According to AM05, a neutral Fe antisite on the Ni site (next to 4 Ni and 8 Pt) in FePt<sub>4</sub>Ni<sub>3</sub> (P-4m2) (32 atoms per supercell) has a mean density of states in a window of roughly ±0.4 eV centred on E<sub>F</sub> of 1.172 states/eV per atom, a spin polarisation of the electronic states near the Fermi level of -31.53 %, a total magnetic moment per cell of 27.37 μB and a maximum spin magnetic moment on a single atom of 2.921 μB.
According to TPSS, neutral N at an interstitial site in Sc<sub>4</sub>Ir<sub>7</sub>Si<sub>6</sub> (Im-3m) (34 atoms per supercell) has a mean density of states in a window of roughly ±0.4 eV centred on E<sub>F</sub> of 0.394 states/eV per atom.
At the DFT (PBEsol) level, a substitutional Hg impurity at the Ga site (next to 3 As and 1 Sb) in CuPt-ordered Ga<sub>2</sub>AsSb (R3m) (1-in-14 replacement) (remark: doubtful) shows a mean density of states in a window of roughly ±0.4 eV centred on E<sub>F</sub> of 0.135 states/eV per atom.
At the DFT (PBE) level, a substitutional Fe impurity at the Cu site in NiCuAl<sub>2</sub> (Cm) (16.7% Fe doping) shows a mean density of states in a window of roughly ±0.4 eV centred on E<sub>F</sub> of 0.338 states/eV per atom, a spin polarisation of the electronic states near the Fermi level of -10.78 %, a total magnetic moment per cell of 0.970 μB and a maximum spin magnetic moment on a single atom of 1.034 μB.